Compound; Symmetry; Case; Functional; Remark; Result; experimental value
CoPt7; Fm-3m, no. 225; -; SOGGA; doubtful; magnetic moment per atom 0.48 μB per atom; -
W5TaN6; P3m1; -; rMS-RPBEl; -; atomic volume 11.9 Å³/atom; -
La3LuS4F4; Imm2; -; r2SCAN; -; "ρ_calc 5.878 g/cc; mean distance to the closest neighbouring atom 2.523 angstrom; lattice parameter a 4.107 angstrom; b lattice parameter 15.46 angstrom; cell parameter along the c axis 7.082 angstrom; average distance d_avg from La to the 3 nearest atoms 2.399 angstrom"; -
Fe3GaZn2; P6/mmm; on the lattice of Fe3GaSn2; HSE12; -; calculated band gap 0.00 eV; -
NbAuLi; Cmme, no. 67; in the unit cell of NbAuAg; HSE06; -; calculated band gap 0.00 eV; -
Zn4SSe2Te; I-42m; -1% uniaxial strain along [001]; HSE06; -; calculated band gap 2.32 eV; -
MnRuSn4; I422, no. 97; -; MACE-MPA-0 (machine-learned potential); -; atomic volume 20.1 Å³/atom; -
Zn7Se4S2Te; Cm, no. 8; -; Stillinger-Weber (force field); -; "isotropic shear modulus μ (Hill approximation) 33.14 GPa; E_Hill 87.13 GPa; largest normal-mode wavenumber at the simulation cell's Brillouin-zone center 433.4 cm^-1; formation energy referenced to the Imm2 phases of Zn7Se6Te and Zn7S6Te 2.966 meV/atom; isotropic Poisson ratio (VRH) 0.315; polycrystalline longitudinal sound velocity 4.945 km/s"; -
SnSbO2I; I4mm, no. 107; -; HSE06; -; calculated minimum direct energy gap 2.476 eV; -
BN; F-43m; +0.75% shear strain between [110] and [001]; PBEsol; -; "lowest ω_opt(Γ) (< 0 if imaginary) 1037 cm^-1; direction-averaged lattice contribution to the thermal conductivity at 300 K 854.4 W m⁻¹ K⁻¹; lattice thermal conductivity (κxx + κyy + κzz)/3 at 300 K with one isotope per element 1802 W m⁻¹ K⁻¹"; unstrained BN (zincblende, F-43m): thermal conductivity 7.4 W/(cm K)
SeS; P1, no. 1; biaxial ε∥ = +3%, (010) plane; HSE06+D3; without LO-TO splitting; ω_max(Γ) 462 cm^-1; -
AlB2-type ZrB2; -; -2.4% [1-100] uniaxial strain, lateral dimensions fixed; r2SCAN; without LO-TO splitting; ω_max(Γ) 846 cm^-1; -